* the reaction Al(N(CH3)2)F2* → AlF2* + N(CH3)2* on Al/Ir-terminated IrAl(110): harmonic transition-state theory on RPBE//rev-vdW-DF2 log10 of the forward rate constant in s⁻¹ at 200 °C 2.5, log10 of the forward rate constant in s⁻¹ at 300 °C 4.3, log10 of the forward rate constant in s⁻¹ at 400 °C 5.6, log10 of the reverse rate coefficient in s⁻¹ per surface site at 300 °C, for unit coverages of the reacting species 7.8, log10 γ at 300 °C, γ = reaction probability per gas-surface collision -1.9
* the reaction 3 Al3Ti(s) + Ti(N(CH3)2)2Cl2(g) → 2/3 AlCl3(s) + 2 AlN(s) + 4 TiC(s) + 19/3 Al(s) + 6 H2(g): rev-vdW-DF2 (remark: this method missed its lab check, putting depositions too far uphill) electronic reaction energy ΔE$_r$ -6.09 eV, ΔG$_{rxn}$ (200 °C, each gas at 1 bar) -9.66 eV, ΔG$_{rxn}$ (300 °C, each gas at 1 bar) -10.12 eV, ΔG$_{rxn}$ (400 °C, each gas at 1 bar) -10.59 eV
* Mg and Ge co-doped wurtzite AlN (8.33% and 8.33% of cation sites, respectively), 0 GPa, Al$_{40}$Mg$_4$Ge$_4$N$_{48}$ quasirandom supercell, single configuration: r2SCAN+rVV10 (remark: the same calculation in HSE06 missed its lab check) calculated energy gap (counting any defect levels) 3.5 eV
* O-terminated TiN(111) with 1 ML O on the sites of the next N layer and H on 1/3 of the O atoms, reaction Mo(MeCp)(CO)2(NO) → Mo(MeCp)(CO)(NO)* + CO (Mo(MeCp)(CO)2(NO) = dicarbonyl(methylcyclopentadienyl)(nitrosyl)molybdenum), A = 0.93 nm² per cell: r2SCAN+rVV10 Mo–O bond length of the newly formed bond in the product 2.23 Å